Computed values

Q: What does r2SCAN shifted to the HSE06 gap give for Cs2TlAlF6 in Fm-3m?
A: The long-wavelength refractive index is 1.60, the high-frequency dielectric constant is 2.57, the RI at 589 nm is 1.62, the νd is 51, the threshold energy for direct absorption of 1 per micrometer is 7.02 eV and the calculated onset energy in excess of the band gap Eg is 0.24 eV.